Simulation summary

Task: estimate the OFR2 result for TaMnPd6 (P4/mmm).
Answer: magnetic moment per atom 0.57 μB per atom